{"compound": "TiGe3O8", "space_group": "C2/m", "system": "keeping the SnGe3O8 lattice", "method": "rev-vdW-DF2", "electron band mass [m_e]": 1.07}
{"compound": "ordered In0.5Ga0.5S0.25Se0.75", "space_group": "P3m1", "method": "HSE06@PBE", "calculated E_gap [eV]": 1.32}
{"compound": "YSc2In3N6", "space_group": "Cm", "method": "PBE", "electron band mass [m_e]": 0.20}
{"compound": "HfGeN2", "space_group": "P4/mmm", "method": "MACE-MPA-0 (machine-learned potential)", "compression modulus [GPa]": 163}
{"compound": "Sn2HfZrO6", "space_group": "R3m", "method": "PBEsol", "V/N [Å³ per atom]": 14.2}
{"compound": "Y4Se3", "space_group": "R-3m", "method": "PBE", "DOS within ~0.2 eV of EF [states/eV per atom]": 0.595}
{"compound": "YScAl2As4", "space_group": "R-3m", "method": "PET-OMAD-S (machine-learned potential)", "elastic tensor component C44 [GPa]": 48.04}
{"compound": "LaPb2NbO6", "space_group": "Amm2", "method": "PBEsol", "electron band mass [m_e]": 0.55}